DFT results

Within r2SCAN meta-GGA, the point defect Sn_{Al} (site 2 of 2) in D022 niobium trialuminide [I4/mmm] (substituted fraction x = 1/27) is found to have a unit cell dimension a of 3.847 Å, a lattice constant c of 8.594 Å, an average bond length at the dopant site (12 nearest neighbors) of 2.887 Å and a ΔV/V (per-atom volumes) of 1.169 %.
Within DFT (PBEsol), Mg3Ga [Fmmm] is found to have a unit cell dimension a of 6.134 Å, a b-axis lattice constant of 6.142 Å, a lattice constant c of 8.575 Å, a ρ_calc of 2.933 g/cm3, an average nearest-neighbor distance of 3.050 Å and a Mg–neighbour distance averaged over the 12 closest atoms of 3.057 Å.
Within r2SCAN meta-GGA, Y3NiGa3Sn2 [P-62m] is found to have a unit cell dimension a of 7.261 Å, a lattice constant c of 4.250 Å, a ρ_calc of 6.606 g/cm3, an average nearest-neighbor distance of 2.739 Å and a min. internuclear distance of 2.646 Å.
The point defect Co_{Hg} in tiemannite (mercury selenide) (3.7% Co substitution) was studied in r2SCAN meta-GGA, where its unit cell dimension a equals 6.160 Å, its average bond length at the dopant site (4 nearest neighbors) equals 2.441 Å and its ΔV/V (per-atom volumes) equals -1.137 %.
Within r2SCAN meta-GGA, Ga2GeO5 [Pnnm] is found to have a unit cell dimension a of 8.131 Å, a b-axis lattice constant of 8.297 Å, a lattice constant c of 5.863 Å, a ρ_calc of 4.904 g/cm3, an average nearest-neighbor distance of 1.811 Å and a Ga–neighbour distance averaged over the 5 closest atoms of 1.952 Å. Experiment gives Ga2GeO5 (Pnnm) a density of 4.98 g/cm³.
Within DFT (PBEsol), In substituting for Mg (next to 2 Ag, 6 Au and 6 Mg) in Mg3Au2Ag2 [C2/m] (1 in 12) is found to have a unit cell dimension a of 7.955 Å, a b-axis lattice constant of 4.603 Å, a lattice constant c of 7.209 Å, an average bond length at the dopant site (14 nearest neighbors) of 3.030 Å and a ΔV/V (per-atom volumes) of 0.837 %.
The point defect O_{S} (site 4 of 4) in Y2MnS4 [Cmc21] (substituted fraction x = 1/16) was studied in r2SCAN meta-GGA (remark: not the ground state), where its unit cell dimension a equals 3.757 Å, its b-axis lattice constant equals 12.38 Å, its lattice constant c equals 12.73 Å and its ΔV/V (per-atom volumes) equals -2.049 %.
Bi substituting for Te in RbGdTe4 [P4/nbm] (1 in 16) was studied in DFT (PBEsol), where its unit cell dimension a equals 6.706 Å, its lattice constant c equals 9.262 Å, its average bond length at the dopant site (3 nearest neighbors) equals 3.207 Å and its ΔV/V (per-atom volumes) equals 0.400 %.
The point defect Br_{Te} (site 3 of 3) in GeBi4STe6 [P-3m1] (substituted fraction x = 1/18) was studied in r2SCAN+rVV10, where its unit cell dimension a equals 4.339 Å, its lattice constant c equals 23.86 Å, its average bond length at the dopant site (6 nearest neighbors) equals 3.229 Å and its ΔV/V (per-atom volumes) equals 0.747 %.
The point defect Al_{Ga} (site 1 of 2) in In2GaAs3 [R3] (substituted fraction x = 1/4) was studied in r2SCAN meta-GGA, where its unit cell dimension a equals 7.279 Å, its lattice constant c equals 20.77 Å, its average bond length at the dopant site (4 nearest neighbors) equals 2.491 Å and its ΔV/V (per-atom volumes) equals -0.032 %.
The point defect S_{As} (site 4 of 4) in ordered Ga0.2Al0.8P0.2As0.8 [P1] (substituted fraction x = 1/12) was studied in r2SCAN meta-GGA, where its unit cell dimension a equals 3.969 Å, its b-axis lattice constant equals 5.623 Å, its lattice constant c equals 10.50 Å, its average bond length at the dopant site (4 nearest neighbors) equals 2.452 Å and its ΔV/V (per-atom volumes) equals -1.045 %.
Within r2SCAN meta-GGA, the point defect In_{Mn} in cubic perovskite thallium manganese chloride (substituted fraction x = 1/6) is found to have a unit cell dimension a of 5.062 Å, an average bond length at the dopant site (6 nearest neighbors) of 2.662 Å and a ΔV/V (per-atom volumes) of 3.579 %.
Within DFT (PBEsol), Al substituting for Sn (4-fold site) in SrMg2Sn2 [Cmme] (1 in 12) is found to have a unit cell dimension a of 6.682 Å, a b-axis lattice constant of 6.686 Å, a lattice constant c of 12.16 Å, an average bond length at the dopant site (4 nearest neighbors) of 2.821 Å and a ΔV/V (per-atom volumes) of -0.702 %.
ordered ZrBr1.5Cl1.5 [P-62m] was studied in r2SCAN+D3(BJ), where its unit cell dimension a equals 6.613 Å and its lattice constant c equals 6.172 Å.
The point defect Nb_{Bi} in GeBi2Te4 [R-3m] (substituted fraction x = 1/8) was studied in r2SCAN+rVV10, where its unit cell dimension a equals 4.326 Å, its lattice constant c equals 41.64 Å, its average bond length at the dopant site (6 nearest neighbors) equals 2.908 Å and its ΔV/V (per-atom volumes) equals -1.419 %.
Mo2GaC [R3m] was studied in r2SCAN meta-GGA, where its unit cell dimension a equals 3.024 Å and its lattice constant c equals 19.92 Å.
YFeCrSi2 [I-4m2] was studied in DFT (PBEsol), where its unit cell dimension a equals 3.864 Å, its lattice constant c equals 10.17 Å, its ρ_calc equals 5.530 g/cm3, its average nearest-neighbor distance equals 2.468 Å and its min. internuclear distance equals 2.335 Å.
Within r2SCAN+rVV10, GST-427 [R-3m] is found to have a unit cell dimension a of 4.230 Å and a lattice constant c of 72.60 Å. Experiment gives it a = 4.207, c = 72.79 Å (trigonal).
The point defect Pd_{Au} (site 1 of 2) in AuCuSn2 [P-1] (substituted fraction x = 1/6) was studied in r2SCAN meta-GGA, where its unit cell dimension a equals 4.240 Å, its b-axis lattice constant equals 5.270 Å, its lattice constant c equals 11.20 Å, its average bond length at the dopant site (8 nearest neighbors) equals 2.718 Å and its ΔV/V (per-atom volumes) equals -1.276 %.
Within HSE06 hybrid DFT, AgZn2GaSe4 [Fmm2] is found to have a unit cell dimension a of 8.269 Å, a b-axis lattice constant of 8.272 Å, a lattice constant c of 11.25 Å, a ρ_calc of 5.387 g/cm3, an average nearest-neighbor distance of 2.460 Å and a Ga–neighbour distance averaged over the 4 closest atoms of 2.417 Å.
CaPdPtGe2 [I-4m2] was studied in DFT (PBEsol), where its unit cell dimension a equals 4.291 Å and its lattice constant c equals 10.06 Å.
The point defect Pb_{Nb} (5-fold site) in gamma-Nb4N3 (25% Pb substitution) was studied in DFT (PBEsol), where its unit cell dimension a equals 4.528 Å, its lattice constant c equals 8.767 Å, its average bond length at the dopant site (5 nearest neighbors) equals 2.424 Å and its ΔV/V (per-atom volumes) equals 10.11 %.
The point defect Cu_{V} in L12 VIr3 (substituted fraction x = 1/8) was studied in r2SCAN meta-GGA, where its unit cell dimension a equals 3.808 Å, its average bond length at the dopant site (12 nearest neighbors) equals 2.718 Å and its ΔV/V (per-atom volumes) equals -0.111 %.
In substituting for Mg (site 2 of 2) in Mg2ZrFeRh4 [P4/mmm] (1 in 8) was studied in r2SCAN meta-GGA, where its unit cell dimension a equals 4.387 Å, its lattice constant c equals 6.262 Å, its average bond length at the dopant site (8 nearest neighbors) equals 2.764 Å and its ΔV/V (per-atom volumes) equals 0.651 %.